First-principles data

We ran PBEsol on a Zr dopant on a Ta site in LiNbO3-type lithium tantalate (1 in 8) and found that its net spin magnetic moment per cell is 0.999 μ_B and its maximum atom-resolved spin moment is 0.078 μ_B.
We ran PBE on a N dopant on a S site (next to 1 S) in FeMg$_{3}$S$_{8}$ (R$\bar{3}$) (12.5% N) (remark: doubtful) and found that its net spin magnetic moment per cell is 0.913 μ_B.
We ran PBEsol on a Cl dopant on a Se site in silicon diselenide (Ibam) (4.17% Cl) (remark: doubtful: the cell may not be fully relaxed) and found that its net spin magnetic moment per cell is 0.109 μ_B and its maximum atom-resolved spin moment is 0.014 μ_B.
When a neutral vacant Ge site (site 3 of 3) in Ge$_{3}$Si$_{3}$N$_{8}$ (Pm) (28-atom cell) is calculated with TPSS, the net spin magnetic moment per cell is 4 μ_B and the maximum atom-resolved spin moment is 0.708 μ_B.
We ran PBEsol on a neutral vacant Li site in Li$_{2}$MgMn$_{3}$O$_{8}$ (R$\bar{3}$m) (28-atom cell) and found that its net spin magnetic moment per cell is 17 μ_B and its maximum atom-resolved spin moment is 2.718 μ_B.
When a neutral vacant Ge site (next to 4 Ge) in GeSi$_{2}$ (P3m1) (36-atom cell) is calculated with PBE (remark: doubtful), the net spin magnetic moment per cell is 0.329 μ_B and the maximum atom-resolved spin moment is 0.142 μ_B.
We ran PBE on a neutral vacant Mg site in MgCdSSe (P3m1) (36-atom cell) (remark: doubtful) and found that its net spin magnetic moment per cell is 0.248 μ_B and its maximum atom-resolved spin moment is 0.034 μ_B.
We ran r2SCAN on fluorine substituting for oxygen (4-fold site) in Sr₂RuHfO₆ (strontium ruthenium hafnium oxide) (I4/m) (F doping level: 16.7%) and found that its net spin magnetic moment per cell is 0.995 μ_B and its maximum atom-resolved spin moment is 0.785 μ_B.
When Se substituting for S in MnS (R-3m) (1 in 14) is calculated with RPBE, the net spin magnetic moment per cell is 0.000 μ_B and the maximum atom-resolved spin moment is 4.003 μ_B.
We ran PBE on a neutral vacant N site (5-fold site) in Ca$_{3}$BN$_{3}$ (P4/mmm) (28-atom cell) (remark: doubtful) and found that its net spin magnetic moment per cell is 1 μ_B.
We ran PBEsol on a neutral N interstitial in Sc2InAlN4 (R-3m) (32-atom cell) (remark: doubtful) and found that its net spin magnetic moment per cell is 0.123 μ_B and its maximum atom-resolved spin moment is 0.033 μ_B.
When a neutral vacant Hf site in hafnia (P4$_{2}$/nmc) (under +1% of biaxial strain in the (001) plane, 24-atom cell) is calculated with LDA, the net spin magnetic moment per cell is 4 μ_B and the maximum atom-resolved spin moment is 0.528 μ_B.
We ran LDA on a neutral vacant Ge site (site 5 of 5) in Sn$_{2}$Ge$_{5}$Si$_{5}$ (P3m1) (36-atom cell) (remark: doubtful: the moment doesn't fit the electron count, so bands are partly filled on this k-mesh) and found that its net spin magnetic moment per cell is 0.649 μ_B and its maximum atom-resolved spin moment is 0.128 μ_B.
We ran LDA on Sb substituting for Se (site 2 of 3) in InGa3TeSe3 (P3m1) (1 in 12) (remark: doubtful) and found that its net spin magnetic moment per cell is 0.333 μ_B and its maximum atom-resolved spin moment is 0.071 μ_B.
We ran LAK on a neutral vacant Ba site (10-fold site) in Ba$_{3}$TiO$_{5}$ (I4/mcm) (36-atom cell) and found that its net spin magnetic moment per cell is 2 μ_B and its maximum atom-resolved spin moment is 0.401 μ_B.
We ran PBE on a Ga dopant on a Si site (site 1 of 2) in α-silicon nitride (1 in 12) (remark: doubtful) and found that its net spin magnetic moment per cell is 0.500 μ_B and its maximum atom-resolved spin moment is 0.102 μ_B.
When a neutral vacant Na site (site 2 of 2) in Na$_{3}$ZrF$_{8}$ (Cmcm) (24-atom cell) is calculated with PBE (remark: doubtful), the net spin magnetic moment per cell is 0.333 μ_B and the maximum atom-resolved spin moment is 0.125 μ_B.
We ran r2SCAN on a neutral Hf vacancy (4-fold site) in Hf2SnSiO8 (I-4m2) (24-atom cell) and found that its net spin magnetic moment per cell is 4 μ_B and its maximum atom-resolved spin moment is 0.483 μ_B.
We ran HSEsol on a neutral vacant Ga site in lithium thiogallate (P3m1) (36-atom cell) (remark: doubtful) and found that its net spin magnetic moment per cell is 3 μ_B.
When a neutral vacant S site in a sheet of zirconium disulfide (36-atom cell) is calculated with r2SCAN (remark: doubtful), the net spin magnetic moment per cell is 0.500 μ_B and the maximum atom-resolved spin moment is 0.033 μ_B.
When a neutral Si vacancy (site 2 of 2) in kyanite (Al2SiO5) (P-1) (32-atom cell) is calculated with PBE, the net spin magnetic moment per cell is 4 μ_B and the maximum atom-resolved spin moment is 0.726 μ_B.
We ran PBE on Pb substituting for Ga in GaAl5N6 (R3) (1 in 4) and found that its net spin magnetic moment per cell is 0.996 μ_B and its maximum atom-resolved spin moment is 0.157 μ_B.
When a C dopant on a N site (site 1 of 2) in boron nitride (P$\bar{6}$m2) (1 in 18) is calculated with HSE06@PBE (remark: doubtful), the net spin magnetic moment per cell is 1 μ_B.
We ran PBEsol+U on a vanadium dopant on a Ti site (site 1 of 2) in HfTi$_{3}$O$_{8}$ (Cmmm) (1 in 6) and found that its net spin magnetic moment per cell is 0.999 μ_B and its maximum atom-resolved spin moment is 0.989 μ_B.
When Te substituting for Cl in Cs2HfCl6 (Fm-3m) (1 in 24) is calculated with vdW-DF-cx, the net spin magnetic moment per cell is 1 μ_B and the maximum atom-resolved spin moment is 0.826 μ_B.
When a neutral vacant Zr site in HZO (Pmn2$_{1}$) (24-atom cell) is calculated with r2SCAN, the net spin magnetic moment per cell is 4.002 μ_B and the maximum atom-resolved spin moment is 0.689 μ_B.
We ran WC on a neutral vacant Zn site in zinc gallate spinel (28-atom cell) and found that its net spin magnetic moment per cell is 2 μ_B and its maximum atom-resolved spin moment is 0.446 μ_B.
We ran r2SCAN on a Pb dopant on an Ag site in SrAgAs (P6$_{3}$/mmc) (1 in 8) (remark: doubtful: the moment doesn't fit the electron count, so bands are partly filled on this k-mesh) and found that its net spin magnetic moment per cell is 0.629 μ_B and its maximum atom-resolved spin moment is 0.111 μ_B.
We ran vdW-DF-cx on a Nb dopant on a Zr site (site 2 of 2) in HfZr$_{3}$O$_{8}$ (P$\bar{4}$m2) (1 in 12) and found that its net spin magnetic moment per cell is 1 μ_B and its maximum atom-resolved spin moment is 0.735 μ_B.
When Cl substituting for Te (next to 3 Ge and 3 Sb) in a sheet of GeSb2SeTe3 (1 in 12) is calculated with PBEsol (remark: doubtful: the moment doesn't fit the electron count, so bands are partly filled on this k-mesh), the net spin magnetic moment per cell is 0.520 μ_B and the maximum atom-resolved spin moment is 0.025 μ_B.
When O substituting for F in K2PtF6 (P-3m1) (8.33% O) is calculated with PBE, the net spin magnetic moment per cell is 1 μ_B and the maximum atom-resolved spin moment is 0.692 μ_B.
When a N dopant on an O site (2-fold site) in K$_{2}$Pb$_{2}$Si$_{2}$O$_{7}$ (P$\bar{3}$) (1 in 14) is calculated with PBE (remark: doubtful), the net spin magnetic moment per cell is 1 μ_B and the maximum atom-resolved spin moment is 0.449 μ_B.